Simulation summary

compound  space group  system  method  remark  result  experiment
Cd6S5Se  R3m  under 2 GPa  HSE06 hybrid DFT  -  calculated minimum vertical band gap 1.820 eV  -
zinc-blende SiGe  F-43m  -2.4% uniaxial strain along [001]  GFN1-xTB (tight binding)  doubtful: the gap is so narrow that the bands may be crossed or inverted  calculated minimum vertical band gap 1.813 eV  -
Ba3SrNi4O8  Imm2  +1% [001] uniaxial strain  vdW-DF3-opt2  -  calculated minimum vertical band gap 0.279 eV  -
ZrNAt  Pmmn  -  HSE06+D3(BJ)  -  calculated minimum vertical band gap 1.572 eV; hole conductivity effective mass (directional harmonic mean) 0.287 m₀  -
C4H6O2Se2  P-1  -  rVV10  -  calculated minimum vertical band gap 1.572 eV  -
CaV2O6  C2/m  -2.4% (001) biaxial strain  r2SCAN meta-GGA  -  calculated minimum vertical band gap 3.230 eV  -
zinc blende ZnSe  F-43m  sheared by +3.6% between the [110] and [001] axes  HSE06 hybrid DFT  -  calculated minimum vertical band gap 2.228 eV; strain energy E_s 3.731 meV/atom; tangential stress 1.433 GPa  unstrained ZnSe (sphalerite, F-43m): band gap 2.58 eV (at Γ)
NaIn3Sb2Te2  P-4m2  -  HSE06 hybrid DFT  -  calculated minimum vertical band gap 0.867 eV  -
C3H3BrO2  Cmc2_1  -  rVV10  -  calculated minimum vertical band gap 2.823 eV  -
Al2B4As3PSb2  Cm  -3% uniaxial strain along [010]  HSE06 hybrid DFT  -  calculated minimum vertical band gap 0.862 eV; hole conductivity effective mass (directional harmonic mean) 0.269 m₀; strain energy E_s 10.15 meV/atom; σ (uniaxial, tension positive) -6.254 GPa  -
SrPbO2  P-3m1  at the lattice parameters of BaSrO2  r2SCAN meta-GGA  -  calculated minimum vertical band gap 1.362 eV  -
In3GaAl4SbAs7  Pm  -  HLE17  -  calculated minimum vertical band gap 0.203 eV  -